| compound | space group | system | functional | remark | substitution energy [eV] |
|---|---|---|---|---|---|
| Mg1 O2 Zn1 | P-4m2 | Ag(Mg) center, 1 in 8 | PBEsol+D3(BJ) | - | 6.5 |
| Al1 Ga2 P2 Sb1 | P3m1 | Ge(P) center (next to 1 Al and 3 Ga), 1 in 8 | WC | doubtful: it includes the strain energy of another functional's geometry | 0.9 |
| Pt1 Se1 Te1 | P3m1 | Rh(Pt) center, 1 in 9 | PET-OMat-S (machine-learned potential) | doubtful: it includes the strain energy of another functional's geometry | -0.1 |
| Cu1 Hf2 Sb3 | P-4m2 | Pt(Cu) center, 1 in 4 | GGA-PBE | - | -1.1 |
| Ca1 Ga1 N1 | P4/nmm | Hf(Ca) center, 1 in 8 | PET-OMat-S (machine-learned potential) | - | -1.8 |
| sulfur (S) | P3₁21 | Se(S) center, 1 in 27 | SevenNet-0 (machine-learned potential) | - | 0.0 |
| hexagonal LaCl3 | P63/m | S substituting for Cl, 1 in 18 | GGA-PBEsol | doubtful: it includes the strain energy of another functional's geometry | 2.9 |
| Al2 C1 S1 | P3m1 | Sn(Al) center (4-fold site), 1 in 18 | PBE+D3 | doubtful: it includes the strain energy of another functional's geometry | 3.5 |